First-principles data

* atomic N adsorbed on amorphous Si2N2O with 1.7 NH2, 3.4 OH and 3.4 NH per nm², coverage 0.85 per nm²: r2SCAN+rVV10 (remark: one small patch, and a learned potential made the glass; the surface is metastable, as it has a lower form; a bond of the surface opens) substrate deformation energy E_def,sub 2.41 eV, interaction energy of the strained adsorbate and surface in the distortion/interaction analysis -5.14 eV, E_ads,nl (nonlocal dispersion part of the adsorption energy) -0.12 eV, zero-point energy change upon adsorption (ΔZPE) 0.11 eV, highest-frequency harmonic mode of the adsorbate 1176 cm-1
* amorphous InGaZnO_x (In/Ga/Zn molar ratio 1/2/1), Ga atom (bonded to 4 O; 3.40 Å from the defect) (the higher in coupling of 2 such) at an O vacancy (charge +2; the missing O was bonded to 1 In, 1 Ga and 1 Zn; nearest metals Ga at 1.9 Å, Zn at 2.1 Å, In at 3.0 Å, In at 3.1 Å and In at 3.4 Å): DFT (r2SCAN) (remark: such values missed their lab check; a learned potential made the glass; the structure isn't a minimum in HSE06; includes a lasting rearrangement of the glass) ⁷¹Ga quadrupole coupling constant (C_Q) 20.4 MHz, ηQ 0.88
* zircon-type hafnium(IV) silicate, defect pair of titanium substituting for hafnium and lanthanum substituting for hafnium (Ti_Hf–La_Hf), charge +1, spin 1, about C1 symmetry, nucleus: O with 1 Si at 1.66 Å and 2 Hf at 2.20 to 2.29 Å, 8.21 Å from the atom with the most spin: hybrid DFT (HSE06) (remark: the sign means little, as η is near 1) ¹⁷O quadrupole coupling constant 4.31 MHz, quadrupolar asymmetry parameter ηQ 0.94
* Si2H6/PF3-covered δ-Ni2Si(100) (b < a < c, Ni-terminated, 2.9 PF3/nm²), 1.05 nm² cell: optB88-vdW//rev-vdW-DF2 (remark: the same calculation in rev-vdW-DF2 missed its lab check on clean surfaces; the layer rearranges into a higher form than its reference, and a lower one may exist; it may split as it lands) Ead (negative = bound) -2.55 eV, change in adsorption energy relative to the clean surface (positive = weaker binding) 0.16 eV
* adsorbed CH3C(O)2CHC(CH3)O on Pt(111): rev-vdW-DF2 adsorbate net charge from Bader charge analysis -0.75 e, work function change upon adsorption at one adsorbate per 1.29 nm² -0.85 eV, harmonic ν_max of the adsorbate 3064 cm-1
* amorphous In-Ga-Zn oxide (In:Ga:Zn = 1:3:6), O vacancy holding one H (charge 0; as H on metal; the missing O was bonded to 1 Ga and 3 Zn; nearest metals Zn at 1.5 Å, Zn at 1.9 Å, Zn at 2.3 Å, Ga at 2.5 Å and In at 3.6 Å): HSE06 on r2SCAN geometries (remark: not checked against measurements; a learned potential made the glass; it may ionize in a larger cell; this form is never the stable one in HSE06) root-mean-square width of the entire electron spin resonance spectrum arising from indium, gallium and hydrogen hyperfine interactions 17.6 mT, standard deviation σ of the entire In, Ga and H hyperfine pattern in ESR after removing the nucleus with the largest contribution 4.1 mT, spin delocalization (participation ratio, fraction of the ~150-atom cell) 0.049
* HfC (hafnium(IV) carbide) (Fm-3m, cubic), (110)-oriented surface, 16.4 Å slab, with a stepped cut in a cell of 4.64 × 6.56 Å: DFT (r2SCAN) E_vac − EF 3.9 eV [lab value: HfC (Fm-3m): work function = 3.47 eV (298 K)]
* amorphous AlF3, reaction Al(CO)* + CO(g) → Al(CO)2* at a top Al atom (originally bonded to 5 F), 1.39 nm² cell: r2SCAN+rVV10 (remark: not checked against measurements; a state may be metastable; one site of one small amorphous model) ΔE of ligand uptake 0.09 eV
* Au (gold) (Fm-3m, cubic), Pt replacing Au at the coherent twin interface with (111) twin plane: PBEsol on rescaled r2SCAN geometries (VASP) (remark: not checked against measurements) E_seg at the site nearest the fault plane, negative for binding 0.038 eV, segregation energy at the lowest-energy site near the fault (negative = bound) 0.024 eV
* α-aluminum(III) oxide (R-3c, rhombohedral), cadmium substituting for aluminum (Cd_Al), charge -1: PBEsol (partly with r2SCAN force constants) + T-matrix (remark: not checked against measurements; the defect's scattering is probably a little low; a charged defect's resonance can depend on the cell's size) lowest phonon resonance frequency (sharp or broad resonance) in the scattering phase shifts 3.3 THz
* the reaction Al(N(CH3)2)2* + ZrI4* → Al(N(CH3)2)2I* + ZrI3* on Al-terminated D023-ZrAl3(110): harmonic transition-state theory on optB88-vdW//rev-vdW-DF2 (remark: the same calculation in rev-vdW-DF2 missed its lab check on barriers) base-10 logarithm of the per-site forward rate constant in s⁻¹ at 200 °C and unit coverages 7.2, base-10 logarithm of the per-site forward rate constant in s⁻¹ at 300 °C and unit coverages 8.1, base-10 logarithm of the per-site forward rate constant in s⁻¹ at 400 °C and unit coverages 8.7, log10 of the reverse reaction rate per site in s⁻¹ at unit coverages and 300 °C 9.5
* interstitial O atom in the vicinity of the a-HfO2/a-InGa3Zn2O8 interface, 1.0 Å into the amorphous InGa3Zn2O8 from interface 2, bonded to 1 Hf + 1 In + 2 O at charge +2, bonded to 2 Hf + 1 In at charge -2: hybrid DFT (HSE06) (remark: one site in one model; the defect moves or rebonds away from this site; not converged with the cell's size; this method missed its lab check) effective correlation energy U for defect charge q = -1 -1.36 eV
* gas-phase ligand exchange Rh(Me-amd)(CO)2 + Al(CH3)3 → Rh(CH3)(CO)2 + Al(Me-amd)(CH3)2, Me-amd: N,N'-dimethylacetamidinate: transition-state theory with Eckart tunneling on r2SCAN-D4//ωB97X-D3(BJ) (remark: not checked against measurements; one step's saddle wasn't found in DFT; overstated, as the saddle lies below the reactants; the pair may be trapped as a complex) log₁₀[k∞(100 °C)/(cm³ molec⁻¹ s⁻¹)] -9.9, log₁₀[k∞(200 °C)/(cm³ molec⁻¹ s⁻¹)] -10.9, log₁₀[k∞(300 °C)/(cm³ molec⁻¹ s⁻¹)] -11.7, log₁₀[k∞(400 °C)/(cm³ molec⁻¹ s⁻¹)] -12.2
* amorphous indium gallium oxide with an atomic In:Ga ratio of 1:1, O atom (bonded to 3 In and 1 Ga; to 3 In without the defect; 2.24 Å from the defect) at an O vacancy with one H 2.1 Å away (charge -1; as H on metal; the missing O was bonded to 2 In and 1 Ga; the metals nearest to the vacant site are Ga at 1.6 Å, In at 2.0 Å, In at 2.2 Å, In at 3.7 Å and Ga at 3.7 Å): DFT (r2SCAN) (remark: such values missed their lab check; a learned potential made the glass; it may ionize in a larger cell; metals trap two of the electrons, and in HSE06 such forms are almost never as stable as charge +1) ¹⁷O quadrupolar coupling constant C_Q 2.57 MHz, ηQ 0.39
* a parallel bilayer of CdI2-type ZnBr2 on SnSe2 in AbC BcA stacking, sites lettered from the bottom, anions in capitals, strained to a common lattice: rev-vdW-DF2 (remark: not checked against measurements; sensitive to the choice of valence shells) total energy relative to the AbC AbC-stacked bilayer 8.78 meV per unit cell, interlayer gap Δz between the interfacial atomic planes 3.236 Å
* SiC (carborundum) (F-43m, cubic), Mo substituting for Si at the Si core of a 90° Shockley partial, Burgers vector 1/6⟨112⟩, line along ⟨110⟩, glide plane (111), core structure: glide set, with the double-period reconstruction, one defect per 12.3 Å of line: HSE06 on r2SCAN geometries (remark: not checked against measurements) lowest-formation-energy charge state in the dislocation core, EF at midgap 1 e, equilibrium charge state q in the bulk for EF = E_VBM + Eg/2 1 e, core-site defect level (+1/0) above bulk Ev 1.16 eV, +2/+1 charge-state transition energy in the bulk crystal, away from the dislocation, referenced to the bulk valence band edge 0.61 eV, +1/0 charge-state transition energy in the bulk crystal, away from the dislocation, referenced to the bulk valence band edge 1.27 eV
* a-Hf2Si2O5N2, reaction Hf-O + HCl → Hf-Cl + H-O of one molecule with one Hf-O bond, at one 1.96 Å bond picked for a low product, with the attacked Hf bonded to 6 O, and the leaving O to 2 Hf at an angle of 147° to the bond: PBE0-D3(BJ) on r2SCAN+rVV10 geometries (remark: a learned potential made the glass) computed Γ-point band gap of the cell before the molecule is introduced 4.85 eV
* clean RuAl(110) surface, C atom (bonded to H and 2 C, and to Ru of the surface; one of 3 alike) of intact adsorbed pyridine, coverage 1.00 per nm²: r2SCAN ΔSCF on r2SCAN+rVV10 geometries (remark: not checked against measurements) core-level C 1s binding-energy shift (relative to C bonded to H and 2 C in gaseous pyridine, a mean over 3 such atoms, after adding the adsorbate-free surface's work function) -1.91 eV, initial-state part of the C 1s shift (relative to C bonded to H and 2 C in gaseous pyridine, a mean over 3 such atoms, after adding the adsorbate-free surface's work function) 1.05 eV, final-state (screening) part of the C 1s shift (relative to C bonded to H and 2 C in gaseous pyridine, a mean over 3 such atoms, after adding the adsorbate-free surface's work function) -2.96 eV
* Si dangling bond (backed by two Si and one Ge) with added NH2 near the interface of HfO2/SiO2 on Si0.75Ge0.25(001) strained to Si, 0.5 Å into the Si0.75Ge0.25 from interface 1, the upper (001) face of Si0.75Ge0.25 against SiO2: hybrid DFT (HSE06) (remark: one site in one model; the site was built around H, so may be tight; a lower structure may be missing; its depth differs with its charge; not checked against measurements) E_bind (>0 = bound) relative to free NH2•, charge 0 before and after 3.88 eV, binding energy (positive if bound) relative to a free NH2 radical, Fermi level at the VBM of Si0.75Ge0.25 3.88 eV, passivation energy relative to a free NH2 radical (positive for binding), mid-gap Fermi level in Si0.75Ge0.25 3.88 eV, binding energy (positive if bound) relative to a free NH2 radical, Fermi level at the CBM of Si0.75Ge0.25 3.54 eV
* cubic zinc monosulfide, nitrogen substituting for sulfur (N_S), net spin 1 μB at charge +2 and 0 μB at charge +1: hybrid DFT (HSE06) (remark: it has rearranged away from the named sites; such values missed their lab check) ħω_eff, charge state q = +2, along the +2/+1 configuration coordinate 14 meV, relaxation energy in charge state +1, from the equilibrium geometry of charge state +2 1.03 eV, mean number of phonons emitted (Huang–Rhys factor) on relaxing in charge state +1 from the charge +2 geometry 41, ħω_eff, charge state q = +1, along the +2/+1 configuration coordinate 24 meV, emission FWHM at 0 K for electron capture in charge state +2 0.21 eV
* rutile tin(IV) oxide (P42/mnm, tetragonal), arsenic substituting for tin (As_Sn), charge +1: r2SCAN + T-matrix (remark: not checked against measurements; the defect's scattering is probably a little low; a charged defect's resonance can depend on the cell's size) lowest phonon resonance frequency (sharp or broad resonance) in the scattering phase shifts 4.8 THz
* hydroxylated m-HfO2(-111) (2.3 terminal OH and 2.3 μ-OH per nm²), band of the C-C stretch of CH2 bonded to C and Si (mixed with the C-C stretch of CH3 bonded to C; rock of CH3 bonded to C; the lower in wavenumber of 2 such; one mode per cell) at the reacting site after the step O-H* + Si(nPr)Cl3 → O-Si(nPr)Cl2* + HCl, 1.3 nm² cell: DFT (PBEsol) (remark: not checked against measurements; the product may have lower forms) out-of-plane IR intensity per cell 11 km/mol
* WC (tungsten monocarbide) (P-6m2, hexagonal), interstitial chromium atom (Cr_i): DFT (r2SCAN) (remark: not checked against measurements) heat of solution of Cr from bulk chromium 7.90 eV
* Co(tmeda)Cl2* + SiI3* -> Co(tmeda)Cl* + SiClI3* on the Co/Si-terminated (110) surface of CoSi2, tmeda: tetramethylethylenediamine: RPBE//rev-vdW-DF2 (remark: this method puts whole depositions too far uphill) ΔE_rxn (species adsorbed separately) 0.11 eV